tetragonal Li2SrCrO4 in I-42m was studied in r2SCAN+U, where its maximum atomic magnetic moment μ_max equals 1.54 Bohr magnetons, its saturation magnetization equals 0.00 T and its E(lowest non-FM order) − E(FM) equals -2 meV per magnetic atom. Within r2SCAN meta-GGA, orthorhombic CsFe4As3P in Amm2 is found to have a net spin moment of 0.00 Bohr magnetons per atom.